Simulation summary

Formula & Symmetry & Case & Theory & Remark & Workfunction [eV] \\
\hline
WCu$_{4}$Al$_{3}$ & - & (110) slab, thickness ≈ 8 Å, Ir substituted for the outermost Al & BEEF-vdW & - & 5.0 \\
Heusler V$_{3}$Al (110) & - & 8.5 Å thick layer & DFT (PBEsol) & - & 4.7 \\
Y2RhZn6 & P-3m1 & (11-20) surface, 8.4 Å film & DFT (PBEsol) & - & 4.2 \\
Y$_{2}$Pd$_{6}$B (0001) & R$\bar{3}$m & 4.6 Å thick layer & HSE06 hybrid DFT & - & 4.1 \\
Y$_{2}$CuGa & - & (110) slab, thickness ≈ 7 Å, In substituted for the outermost Ga & DFT (PBEsol) & - & 3.9 \\
CaCo$_{2}$Sn$_{2}$ (100) & I4/mmm & 6.3 Å thick layer & r2SCAN meta-GGA & - & 3.8 \\
Mg$_{3}$Hf$_{2}$ (11$\bar{2}$0) & R$\bar{3}$m & 11.1 Å thick layer & DFT (PBEsol) & - & 3.4 \\
ZrPd2Zn2 & - & (100) film, about 11 Å thick (on the ordered crystal's own axes) & TM & - & 4.5 \\
CaZnP & C2/m & (110) surface, 11.2 Å film & HSE06 hybrid DFT & doubtful & 3.7 \\
Ta$_{2}$NiGe (010) & P2$_{1}$/m & 3.6 Å thick layer & r2SCAN meta-GGA & - & 4.2 \\
RhPoBr & - & neutral bromine vacancy in a sheet, 36 atoms/cell & DFT (PBEsol) & - & 4.3 \\
AuZn$_{2}$Ga & - & (110) slab, thickness ≈ 7 Å, Ag substituted for the outermost Au & r2SCAN meta-GGA & - & 4.4 \\